DFT results

[HSE06 on r2SCAN geometries] amorphous InGaZnO4, O atom (bonded to 1 In and 2 Ga; 3.97 Å from the defect) at interstitial H (charge -1; as a hydroxyl; nearest metals Ga at 2.5 Å, Ga at 2.5 Å, Ga at 2.8 Å, Ga at 2.9 Å and In at 3.0 Å) (remark: such values missed their lab check; a learned potential made the glass; metals trap two of the electrons, and in HSE06 such forms are almost never as stable as charge +1; includes a lasting rearrangement of the glass): quadrupole coupling C_Q of ¹⁷O = 5.49 MHz